Calculated properties

* Sc7CrO12 [C2/c, #15]: HSE (remark: the magnetic order is undecided) largest atomic moment 2.50 μB, magnetisation 0.15 T, lead of parallel spins over the best other order 0.0 meV per magnetic atom
* NaSc6OsBr12 [R-3, #148]: r²SCAN largest atomic moment 0.24 μB, magnetisation 0.00 T, lead of parallel spins over the best other order -3 meV per magnetic atom
* Sr7LuMn8Se8O48 [P1, #1]: r²SCAN+U (remark: the magnetic order is undecided) largest atomic moment 3.28 μB, magnetisation 0.01 T, lead of parallel spins over the best other order -1 meV per magnetic atom
* Ca7Cu16NiO32 [P2, #3]: HSEsol (remark: the magnetic order is undecided) largest atomic moment 1.70 μB, magnetisation 0.04 T